Simulation summary

GGA-PBEsol gives the band of the bend of OH bonded to Si (mixed with the Si-O stretch of OH bonded to Si; motion of the slab's own bonds; the lower in wavenumber of 2 such; one mode per cell) at the reacting site before the step O-SiMe3* + WF6 → O-WF5* + SiMe3F (earlier: SiMe3(NMe2) binds at O-H and loses NMe2 as HNMe2) on (101) surface of α-cristobalite SiO2 with 4.9 Q³ silanols/nm² (lateral cell size 1.6 nm²) (remark: not checked against measurements) an infrared intensity (per cell, field normal to the surface) of 4.7 km/mol.